DFT results

Cl6CsMoNa (P312, trigonal), +2.4% biaxial (0001) strain at constant perpendicular cell length by DFT-LDA => electronic DOS in a window of about ±0.2 eV centered on the Fermi energy 0.838 states/eV per atom, spin polarisation near the Fermi level 100 %, maximum spin magnetic moment on a single atom 1.821 μB
InMgP (P3m1, trigonal) by HSE06 hybrid DFT => electronic DOS in a window of about ±0.2 eV centered on the Fermi energy 0.105 states/eV per atom
W2NbRu2Cu (P4mm), on the lattice of Ta2NbRu2Cu by r2SCAN meta-GGA => electronic DOS in a window of about ±0.2 eV centered on the Fermi energy 1.024 states/eV per atom, direction-averaged Drude plasma frequency 3.892 eV, ωp (basal plane) 4.469 eV, (ρλ)_avg over directions 11.37 10⁻¹⁶ Ω m², (ρλ)_ab 8.754 10⁻¹⁶ Ω m²
AuZnZr2 (I4/mmm, tetragonal) by r2SCAN meta-GGA => electronic DOS in a window of about ±0.2 eV centered on the Fermi energy 0.940 states/eV per atom, Fermi velocity averaged over the Fermi surface 4.658 10⁵ m/s, ħω_p,c 5.067 eV, (ρλ)_avg over directions 7.681 10⁻¹⁶ Ω m², (ρλ)_ab 6.572 10⁻¹⁶ Ω m², c-axis resistivity–mean free path product 11.60 10⁻¹⁶ Ω m²
Al3CuRu2 (Pm, monoclinic), lattice parameters set to Ag2CuAl3 values by DFT-LDA => electronic DOS in a window of about ±0.2 eV centered on the Fermi energy 0.793 states/eV per atom
Ni2AuCd (P4/mmm) by rSCAN (remark: doubtful: the average over energy may be far from the value at the Fermi level itself, and can even change the other way) => electronic DOS in a window of about ±0.2 eV centered on the Fermi energy 0.776 states/eV per atom
Ba2CuS3 (Immm, orthorhombic) by HSE12 => electronic DOS in a window of about ±0.2 eV centered on the Fermi energy 0.087 states/eV per atom
Au5Ta (C2/m, monoclinic) by r2SCAN meta-GGA => electronic DOS in a window of about ±0.2 eV centered on the Fermi energy 0.416 states/eV per atom
Au3In2Zr2 (R-3m, rhombohedral) by DFT-LDA => electronic DOS in a window of about ±0.2 eV centered on the Fermi energy 0.649 states/eV per atom
AlMoTi (P63/mmc, hexagonal), lattice parameters set to TiNbAl values by DFT-LDA => electronic DOS in a window of about ±0.2 eV centered on the Fermi energy 0.609 states/eV per atom
Pd2Ti3W (Cmmm, orthorhombic), 4.5 GPa by optB86b-vdW => electronic DOS in a window of about ±0.2 eV centered on the Fermi energy 0.954 states/eV per atom
CGaMo2 (P-6m2, hexagonal) by r2SCAN meta-GGA => electronic DOS in a window of about ±0.2 eV centered on the Fermi energy 0.550 states/eV per atom, Fermi velocity averaged over the Fermi surface 3.882 10⁵ m/s, direction-averaged Drude plasma frequency 4.579 eV, ωp (basal plane) 5.124 eV, ħω_p,c 3.224 eV, (ρλ)_avg over directions 10.91 10⁻¹⁶ Ω m²